DFT results

1. Al substituting for Cu at the (211) twin boundary in θ-CuAl2, 1.36 solute atoms per nm²: RPBE (remark: not checked against measurements; may include another fault beside the boundary) segregation energy at the most favorable site relative to the corresponding bulk CuAl2 site, negative if segregating -0.31 eV